Crystal, Symmetry, Theory, Remark, Formation enthalpy [eV per atom]
NiCoSi, F-43m, DFT-LDA, -, -0.16
RuFeSi4, R-3m, GGA-PBE, -, -0.28
Zr3SnO8, Pm-3m, r2SCAN+D3(BJ), -, -3.19
In4Al2N5Sb, Cm, optB88-vdW, doubtful: it includes the strain energy of another functional's geometry, -0.38